{"compound": "Ta₂O₅", "space_group": "Cmmm", "system": "Ru replacing Ta, 1 of 8 replaced", "method": "PBEsol", "calculated electronic gap between occupied and empty levels [eV]": 0.222}
{"compound": "Ag₂Rb₂SeTe", "space_group": "P-6m2", "method": "TM", "calculated electronic gap between occupied and empty levels [eV]": 0.041}
{"compound": "In2Al2NP3", "space_group": "Pmm2", "system": "neutral N-on-P antisite (site 1 of 2), 32-atom cell", "method": "LDA", "calculated electronic gap between occupied and empty levels [eV]": 0.000}
{"compound": "TiRb₂Br₆", "space_group": "Fm-3m", "system": "Sb replacing Ti, 1 of 4 replaced", "method": "N12", "calculated electronic gap between occupied and empty levels [eV]": 0.079}
{"compound": "Cd4Hg4S5Te3", "space_group": "Pm", "method": "SCAN+rVV10", "calculated electronic gap between occupied and empty levels [eV]": 0.000}
{"compound": "TaNbAsP", "space_group": "P1", "system": "Sn substituting for P (next to 2 Nb and 4 Ta), 1 in 12", "method": "HSE06", "calculated electronic gap between occupied and empty levels [eV]": 0.000}
{"compound": "ZrHf₂S₂Se₄", "space_group": "P-3m1", "system": "Ta replacing Zr, 1 of 4 replaced", "method": "RS-DDH", "calculated electronic gap between occupied and empty levels [eV]": 0.000}
{"compound": "AuNaS", "space_group": "P6₃/mmc", "system": "neutral missing Au atom, 24-site supercell", "method": "r2SCAN+D3(BJ)", "calculated electronic gap between occupied and empty levels [eV]": 0.000}
{"compound": "Zn₃Rb₂S₄", "space_group": "Ibam", "system": "Sb replacing S, 1 of 16 replaced", "method": "M08-SO", "calculated electronic gap between occupied and empty levels [eV]": 3.601, "total magnetic moment per cell [μ_B]": 1, "maximum local spin moment [μ_B]": 0.496}
{"compound": "Sn₂Cd₂As₃Sb", "space_group": "C2", "system": "neutral missing Sn atom, 32-site supercell", "method": "r2SCAN", "calculated electronic gap between occupied and empty levels [eV]": 0.127}
{"compound": "NiRu₂Ba₃O₉", "space_group": "P-3m1", "system": "Fe replacing Ru, 1 of 4 replaced", "method": "r2SCAN+rVV10", "remark": "not the ground state", "calculated electronic gap between occupied and empty levels [eV]": 0.000}
{"compound": "ZnCdTe₂", "space_group": "Cm", "system": "In replacing Zn (site 3 of 4), 1 of 12 replaced", "method": "PBEsol", "calculated electronic gap between occupied and empty levels [eV]": 0.000}
{"compound": "ZrGeO4", "space_group": "I41/a", "system": "V substituting for Ge, 1 in 8", "method": "HSE06", "calculated electronic gap between occupied and empty levels [eV]": 2.940, "total magnetic moment per cell [μ_B]": 1, "maximum local spin moment [μ_B]": 0.810}
{"compound": "CdHg6Te7", "space_group": "Cm", "system": "neutral Hg vacancy (site 6 of 6), 42-atom cell", "method": "LDA", "calculated electronic gap between occupied and empty levels [eV]": 0.000}
{"compound": "TiZrHf₂S₈", "space_group": "P3m1", "system": "neutral missing S atom (site 6 of 8), 36-site supercell", "method": "HSE06+D3(BJ)", "calculated electronic gap between occupied and empty levels [eV]": 0.215, "total magnetic moment per cell [μ_B]": 2, "maximum local spin moment [μ_B]": 0.603}
{"compound": "Li4NpO5", "space_group": "I4/m", "system": "neutral Li vacancy, 30-atom cell", "method": "B1WC", "calculated electronic gap between occupied and empty levels [eV]": 1.665, "total magnetic moment per cell [μ_B]": 2, "maximum local spin moment [μ_B]": 1.180}
{"compound": "HgCd₅Te₆", "space_group": "R3", "system": "neutral missing Cd atom (site 2 of 3), 24-site supercell", "method": "DD-r2SCANH", "calculated electronic gap between occupied and empty levels [eV]": 0.000}
{"compound": "NbTl₃O₄", "space_group": "Imm2", "system": "Hg replacing Tl (3-fold site), 1 of 12 replaced", "method": "HISS", "calculated electronic gap between occupied and empty levels [eV]": 1.687, "total magnetic moment per cell [μ_B]": 1, "maximum local spin moment [μ_B]": 0.195}
{"compound": "SnZr₂Hf₂Se₁₀", "space_group": "P-3m1", "system": "neutral missing Zr atom, 45-site supercell", "method": "r2SCAN0", "remark": "doubtful: the moment doesn't fit the electron count, so bands are partly filled on this k-mesh", "calculated electronic gap between occupied and empty levels [eV]": 0.000, "total magnetic moment per cell [μ_B]": 1.5, "maximum local spin moment [μ_B]": 0.189}
{"compound": "BC8 Si", "system": "Mo substitutional, 1 of 64 replaced", "method": "r2SCAN+rVV10", "remark": "doubtful: the moment doesn't fit the electron count, so bands are partly filled on this k-mesh", "calculated electronic gap between occupied and empty levels [eV]": 0.000}
{"compound": "Ag2ZnGeTe4", "space_group": "I-4", "system": "Ga substituting for Ge, 1 in 4", "method": "HSE06", "calculated electronic gap between occupied and empty levels [eV]": 0.000}
{"compound": "Bi₂In₉Y₆La₃Te₁₆", "space_group": "P1", "system": "near configuration", "method": "TM", "calculated electronic gap between occupied and empty levels [eV]": 0.000}
{"compound": "Cu₂Na₃SbO₆", "space_group": "C2/m", "system": "Bi replacing Cu, 1 of 6 replaced", "method": "HSE06", "remark": "not the ground state", "calculated electronic gap between occupied and empty levels [eV]": 0.000, "total magnetic moment per cell [μ_B]": 4, "maximum local spin moment [μ_B]": 0.736}
{"compound": "NbAlSr₂O₆", "space_group": "Fm-3m", "system": "Hg replacing Al, 1 of 4 replaced", "method": "HSE06", "calculated electronic gap between occupied and empty levels [eV]": 0.000}